DFT results

At the PBEsol ΔSCF on r²SCAN+rVV10 geometries level, a surface Co atom (bonded to H and 9 Co, and to O of the adsorbate; 0.1 Å above the adsorbate-free surface's top heavy atom) beside the adsorbed product of the step H2O → OH* + H* (H2O dissociates at a bond to H) on pristine cobalt (0001) substrate (θ = 1.19 nm⁻²) (remark: the product may have lower forms; about the mean of a spin-split line) shows a Co 2p3/2 binding energy shift relative to the substrate peak of -0.18 eV.